Computed values

ferroelectric orthorhombic hafnium(IV) oxide, W at the Hf position (WHf), net spin moment: 0 μB for charge -4, 1 μB for charge -5 / DD-r2SCAN + one-dimensional multiphonon theory with HSE06 coupling (remark: one charge is never the lowest (negative U); an unsure charge correction; the repulsion is overstated; such values missed their lab check badly, and real capture can be far faster) / direct multiphonon capture cross-section at 300 K (electron capture at charge -4): 9.2e-22 cm²